Simulation summary

[r²SCAN] hafnium(IV) oxide(101) (P2_1/c), baddeleyite structure, a < b < c, β = 100°, 16.8 Å slab, relaxed in the 1×1 cell, cleaved between atomic planes 1.10 Å apart, O-terminated on both sides, for the Hf atom 0.68 Å below the outermost atom: out-of-plane displacement Δz from the bulk site (positive outward) = -0.20 angstrom, in-plane displacement from the bulk position = 0.07 angstrom, Bader effective charge Q = 2.57 e, shortest hafnium-oxygen distance = 1.956 angstrom
[r2SCAN-D4/SMD//B3LYP-D4] aqueous cleavage of the Ge-Si bond of GeH2-Si on an edge of a ten-atom cage cut from silicon and capped with H, as on a (100) face, with Si elsewhere (a cluster model of SiGe) by OH⁻, 3 more waters included explicitly, 1 mol dm⁻³ etchant, proceeds directly with no adduct (remark: this method missed its lab check; the change with temperature is unreliable; ωB97M-V's barriers for Ge and SiGe are far above those from measured etch rates): log10 of the per-bond transition state theory rate in s⁻¹ at 80 °C in 1 M etchant = -4.0
[r2SCAN+rVV10] uncovered (111) face of silver, N atom (in H3N2; bonded to H and N, and to 2 Ag of the surface) of the adsorbed product of the step N2H4 → NHNH2* + H* (N2H4 dissociates at a bond to H), coverage = 0.87/nm2 (remark: the product may have lower forms): d_N-H = 1.02 angstrom, internuclear distance of the nitrogen-nitrogen bond = 1.45 angstrom, shortest adsorbate–surface N–Ag distance = 2.21 angstrom, max. N-Ag bond length (adsorbate-substrate) = 2.27 angstrom, height relative to the topmost heavy atom of the surface before adsorption = 1.7 angstrom
[r²SCAN] Ga dangling-bond site backed by three N and substituted with Si, near the interface of Si3N4 on the polar orientations of Al0.25Ga0.75N, in Al0.25Ga0.75N, 0.6 Å from the metal-polar Al0.25Ga0.75N(0001)/Si3N4 interface (no. 1) (remark: one site in one model; the defect moves or rebonds away from this site; the same calculation in HSE06 missed its lab check): thermodynamic charge-state transition energy (+2/+1) from the valence band top of Al0.25Ga0.75N = 1.63 eV
[HSE06] 3C-SiC (F-43m), Mg on Si's site, 3C polytype, charge +1, spin 3/2, about Td symmetry, nucleus: Si with 4 C at 1.88 to 1.89 Å, 3.58 Å from the atom with the most spin, mean of 6 alike (remark: the isotropic part lacks core polarization): ²⁹Si principal hyperfine coupling constant (smallest in magnitude) = 0.40 MHz, median-magnitude eigenvalue of A(²⁹Si) = 0.67 MHz, largest-magnitude principal value of the ²⁹Si hyperfine tensor = 0.79 MHz
[HSE06] zinc-blende SiGe (F-43m), Re on Si's site, an ordered alloy, charge 0, spin 1/2, about D2d symmetry: total spin population on the Ge atoms = -0.04 electrons, total spin population on the Re atoms = 0.95 electrons, total spin population on the Si atoms = 0.10 electrons
[HSE06] zircon-type hafnium(IV) silicate, N_O–N_O, charge +1, spin 1/2, about C1 symmetry, nucleus: O with 1 Si at 1.61 Å and 2 Hf at 2.13 to 2.30 Å, 2.83 Å from the atom with the most spin (remark: a lower, rearranged state exists): principal component of A(¹⁷O) with the smallest absolute value = -0.48 MHz, ¹⁷O HFC principal value Aii (second largest in magnitude) = -0.59 MHz, ¹⁷O principal hyperfine coupling constant (largest in magnitude) = -8.63 MHz, core-polarization contribution to the ¹⁷O isotropic hyperfine coupling constant = 2.02 MHz
[r2SCAN+rVV10] OH-terminated amorphous InGaZnO4 (6.9 OH nm⁻²), band of the bend of OH bonded to two Zn (the higher in wavenumber of 2 such; one mode per cell) at the reacting site after the step O-MoO2Cl* + H2O → O-MoO2(OH)* + HCl (earlier: MoO2Cl2 binds at O-H and loses Cl as HCl), slab model with a cell area of 1.2 nm² (remark: such values missed their lab check in r2SCAN+rVV10; one small patch, and a learned potential made the glass; the product may have lower forms): harmonic frequency = 945 cm-1, vibrational wavenumber in the harmonic approximation with hydrogen exchanged for deuterium = 687 cm-1
[RPBE//rev-vdW-DF2] reaction Ru(acac)2(CO)2* → Ru(CH3C(O)CHC(CH2)O)(acac)(CO)2* + H* on Ru(10-11), acac: acetylacetonate (remark: close to its periodic image, so may depend on the cell's size): barrier height from the adsorbed reactant to the transition state = 0.16 eV, Ea,app (from the gas-phase reactant) = -0.07 eV
[ωB97M-V/C-PCM//B3LYP-D4] aqueous cleavage of the Ge-Si bond of Ge(OH)-Si at a corner of a ten-atom cage cut from silicon and capped with H, as on a (111) face, with Si elsewhere (a cluster model of SiGe) by HF, 3 more waters included explicitly, 1 mol dm⁻³ etchant, proceeds directly with no adduct (remark: this method missed its lab check; ωB97M-V's barriers for Ge and SiGe are far above those from measured etch rates): activation free energy at 25 °C (largest rise from the reactants or any earlier minimum) = 160.2 kJ mol⁻¹, log10 of the per-bond transition state theory rate in s⁻¹ at 25 °C in 1 M etchant = -15.3
[DD-PBE0] amorphous gallium zinc oxide (Ga:Zn = 1:1 in atomic ratio) with interstitial oxygen, site that relaxes to a peroxide ion in charge state 0, with one O bonded to two Ga at 1.92 and 1.93 Å and the second O to two Zn at 2.04 and 2.13 Å (remark: a learned potential made the glass; not checked against measurements, and a related check on crystals missed; a single hole may be bound too weakly; one site in one model; may include the glass's own relaxation; a lower form of another sort isn't counted): (0/-) thermodynamic transition level below the conduction band edge = 1.44 eV, (0/-) thermodynamic transition level above the valence band edge = 2.66 eV
[r2SCAN + a Boltzmann size-effect model] Ni3Sn4 (C2/m), J ⟂ [010] within the (101) surface plane, single crystal, Fuchs-Sondheimer-type diffuse surfaces with p = 0 (remark: not checked against measurements; its bulk resistivity comes from a calculation that missed its lab check): thin-film resistivity at 295 K and 5 nm thickness = 26.2 micro-ohm cm, thin-film resistivity at 295 K and 10 nm thickness = 21.2 micro-ohm cm, thin-film resistivity at 295 K and 20 nm thickness = 18.5 micro-ohm cm
[DD-PBE0 on HSE06 geometries] diamond-cubic germanium, S_Ge–Vac_Ge, at the measured lattice, charge +1, spin 1/2, about Cs symmetry, nucleus: Ge with 4 Ge at 2.44 to 2.47 Å, 4.19 Å from the atom with the most spin, mean of 2 alike (remark: probably depends on the cell's size; sensitive to the k-mesh; rough, as it's sensitive to the k-mesh; the isotropic part lacks core polarization): isotropic component of the germanium-73 hyperfine tensor = -5.50 MHz, uniaxial part (A∥ − A_iso)/2 of the Ge-73 hyperfine tensor = -2.18 MHz
[rev-vdW-DF2] SiO2(101) (α-cristobalite, 4.9 single silanols/nm²), band of the O-H stretch of weakly hydrogen-bonded OH bonded to Hf and Si (one mode per cell) at the reacting site after the step B-O-H* + HfCl4 → B-O-HfCl3* + HCl (earlier: BCl3 binds at O-H and loses Cl as HCl, then H2O replaces the grafted group's Cl with OH, releasing HCl (twice)), slab model with a cell area of 1.6 nm² (remark: such values missed their lab check in r2SCAN+rVV10; the product may have lower forms): harmonic frequency = 3458 cm-1
[LC-ωPBE-D3(BJ)/SMD//B3LYP-D4] aqueous cleavage of the Si-Cl bond of Si(SiH3)3-Cl (a cluster model of silicon after a halogen's etch) by water (helped by F⁻), 3 more waters included explicitly, 1 mol dm⁻³ etchant, proceeds directly with no adduct (remark: this method missed its lab check; the change with temperature is unreliable; another of the molecules may react from a side branch more easily; rough, as its top isn't a saddle): log10 of the per-bond transition state theory rate in s⁻¹ at 80 °C in 1 M etchant = 5.3
[r²SCAN] NbC (Fm-3m), in shear on (110) along [1-10], other stresses relaxed: shear modulus G at small strain = 275 GPa
[HSE06 on r2SCAN geometries] amorphous In-Ga-Zn oxide (In:Ga:Zn = 5:1:6), Ga atom (bonded to 4 O; 3.09 Å from the defect) at interstitial H (charge -1; as H on metal; nearest metals Zn at 1.6 Å, In at 2.6 Å, Zn at 2.7 Å, Ga at 3.1 Å and Zn at 3.1 Å) (remark: such values missed their lab check; a learned potential made the glass; usually not the lowest form at this charge; includes a lasting rearrangement of the glass): ⁷¹Ga QCC (C_Q) = 6.6 MHz
[r²SCAN] Ta diffusion along the coincidence interface of Mo(001) with TiN(001), 8:9 coincidence cell, rotation angle 45°, TiN strained by -0.7% and -0.7% (remark: this method missed its lab check; an idealized interface; may depend on the cell's width): barrier to tantalum migration by an interstitial or interstitialcy mechanism along [010] = 1.78 eV, barrier to tantalum migration by an interstitial or interstitialcy mechanism along [-100] = 1.78 eV
[r2SCAN+rVV10] (001)-oriented polar orthorhombic Hf0.5Zr0.5O2 (space group Pca2_1) between short-circuited (110)-oriented tungsten electrodes, 8 cation planes thick, ordered alloy, bcc W strained to fit the film, single domain, polarization counted from cubic fluorite, with Sn in place of all the outermost cations at its top interface, polarized toward the top interface (remark: not checked against measurements; an interface reacted): out-of-plane polarization change ΔPz from cubic fluorite to the film-center structure at zero field = 62.2 μC cm⁻², electric displacement D at the film center = 63.8 μC cm⁻², out-of-plane lattice strain in the center of the film relative to bulk under the same in-plane strain = -0.8 %
[r²SCAN] GaN (P63mc), Y on Ga's site at the threading edge (a-type) dislocation, Burgers vector 1/3⟨11-20⟩, line along [0001], glide plane (1-100), core structure: 8 ring, one defect per 10.4 Å of line (remark: this method missed its lab check in Si; the clean core has a lower form, which was corrected for; the core shifts or is rebuilt, so it depends on the defects' spacing): Eb to the dislocation (Eb > 0 attractive), EF − E_VBM = 0.5 eV = 3.14 eV, Eb to the dislocation (Eb > 0 attractive), EF − E_VBM = 2.03 eV = 3.14 eV
[ωB97M-V/SMD//B3LYP-D4] splitting of Ge(OH)F2-OSiH3 (model cluster for the oxide of SiGe) at its Ge–O bond with HF2⁻ as the etchant in aqueous medium, 3 extra explicit H2O, [etchant] = 1 M, associative pathway (remark: this method missed its lab check): Gibbs free energy of the product complex relative to the separated reactants at 25 °C = -54.1 kJ mol⁻¹
[optB88-vdW//rev-vdW-DF2] reaction Al(iPr-amd)(C2H5)2* → Al(iPr-amd)(C2H5)* + C2H5* on Al/Cu-terminated θ-CuAl2(101), iPr-amd: N,N'-diisopropylacetamidinate (remark: this method puts whole depositions too far uphill): reaction energy for separately adsorbed reactants and products = -0.46 eV
[ωB97X-D3(BJ)] reactant complex of the gas-phase abstraction Ru(dmbd)(CO)3 + Br → Ru(CH3C(CH2)C(CH2)CH2)(CO)3 + HBr, doublet; dmbd: 2,3-dimethylbutadiene: entropy minus the summed entropies of the isolated reactants, all at 1 bar and 298 K = -101.0 J/(mol K), additional inter-reactant Ru–Br bond distance = 2.53 angstrom, Ru-Br Mayer bond order (extra bond between the reactants) = 0.81, Hirshfeld partial charge summed over the first reactant's atoms = 0.32 e, sum of atomic spin populations over the first reactant = 0.96
[r2SCAN molecular dynamics] Br-modified Al(111) (4.8 Br nm⁻² added to the bare surface), recoil ejection of Br from the surface, kick along the outward normal to the Br atom, which has 1 Br-Al bond to the surface and is outermost, 0.83 nm² cell at 0 K, one trajectory after a recoil of 3.912 eV, the departing fragment being the kicked atoms with any ligands that hung on them, less any that have broken away: decelerating force on the departing fragment at 16.99 fs = 1.12 eV/Å, decelerating force on the departing fragment at 36.05 fs = 1.65 eV/Å, decelerating force on the departing fragment at 57.65 fs = 1.69 eV/Å, decelerating force on the departing fragment at 81.03 fs = 0.60 eV/Å, decelerating force on the departing fragment at 108.3 fs = 0.85 eV/Å, decelerating force on the departing fragment at 143.36 fs = 1.15 eV/Å
[r2SCAN+rVV10 on r2SCAN geometries] extra cobalt atom in a low-density model of amorphous SiO2, Fermi energy at midgap (remark: not checked against measurements; the glass is a bond-switching model; a higher charge may be more stable): lowest-energy charge state = 1 e
[r2SCAN on r2SCAN+rVV10 geometries] bare NiSi(010), in the setting Pnma, whose b is the shortest axis, C atom (bonded to H, 2 C and Co, and to Ni of the surface) of intact adsorbed CoCp2, coverage 0.89 per nm² (remark: the thin slab distorts; the surface is metastable, as it has a lower form; partly dissociated, with a bond stretched by over 18%; a bond of the surface opens): ground-state QTAIM charge of C = -0.26 e, Bader charge on C in the core-hole state, including the charge of the hole = -1.20 e, adsorbate's uptake of Bader electrons in response to core ionisation (overstates the charge transfer) = 0.81
[RPBE//rev-vdW-DF2] SiCl4* ⟶ SiCl3* + Cl* on a 5.1 nm⁻² F-precovered, Si-terminated PtSi(011) surface (b < a < c), periodic surface cell of 1.58 square nanometres (remark: the surface itself rearranges; the layer rearranges into a higher form than its reference, and a lower one may exist; the reactant is unbound in this method, so this means little): barrier height from the adsorbed reactant to the transition state = 2.45 eV
[HSE06] an O vacancy near the interface of amorphous ZrO2 on amorphous Al2O3, 2.0 Å into the amorphous ZrO2 from interface 1, at a site bonded to 3 Zr (remark: one site in one model; the glass itself may hold the carrier; not converged with the cell's size; this method missed its lab check; includes rebonding): total mass-weighted displacement, 0/-1 = 7.2 amu^½ Å
[r2SCAN+rVV10//rev-vdW-DF2] Ta(CH3)3(NH)Cl2 adsorbate on an ε-TaN(10-11) slab with N termination (remark: the same calculation in rev-vdW-DF2 missed its lab check; some starts fell apart, so it may be short-lived): formation energy E_f with respect to solid tantalum and gaseous CH4, HCl, NH3 and H2 = -3.61 eV
[BEEF-vdW on rev-vdW-DF2 geometries] clean h-La2O3(0001) surface, ordered monolayer of the phosphonic acid C8H19O3P (R-PO(OH)2 → RPO3H* + H*, R = octyl, H* on a surface anion), 3.74 molecules/nm², 2 per cell (remark: this kind of calculation missed its lab check; such changes were mostly too negative; protons moved, so the layer isn't quite the equation's product; includes a rearrangement of the surface): work function change upon coating (vacuum level shift, no band bending) = -0.68 eV
[r2SCAN+rVV10] hydroxylated monoclinic ZrO2(001), with 7.5 bridging OH per nm², after adsorbing 7.5 HF per nm², 1.07 nm² cell (remark: a rebuilt layer, which a real surface needn't reach): valence band edge of the top half of the slab, referenced to the vacuum level = -7.00 eV, lowest unoccupied state in the upper half of the slab, referenced to the vacuum level = -2.60 eV
[harmonic transition-state theory on optB88-vdW//rev-vdW-DF2] reaction Ni(iPr-amd)2* → Ni(iPr-amd)* + iPr-amd* on Al/Ni-terminated NiAl(110) precovered with 2.4 CH3 per nm², 1.64 nm² cell, iPr-amd: N,N'-diisopropylacetamidinate (remark: the same calculation in rev-vdW-DF2 missed its lab check on clean surfaces' barriers; only an estimate, as no saddle converged; may be too fast, as any rise to the separated fragments isn't counted): log10 of the forward rate constant in s⁻¹ at 200 °C = 7.3, log10 of the forward rate constant in s⁻¹ at 300 °C = 8.3, log10 of the forward rate constant in s⁻¹ at 400 °C = 9.0